Computed values

Task: estimate the GGA-PBEsol result for Ti3Pt3Ge2Pb in #119 (remark: doubtful).
Answer: m_e* 0.59 mₑ

Task: estimate the LAK result for CaCu2GeS4 in I222.
Answer: m_e* 0.77 mₑ

Q: What does HSE06 give for ordered In0.5Al0.5P0.25Sb0.75 in #156 (remark: doubtful: the gap is so narrow that the bands may be inverted)?
A: The m_e* is 0.08 mₑ.

Task: estimate the MS1 result for ZnHg3PbS5 in #160.
Answer: m_e* 0.08 mₑ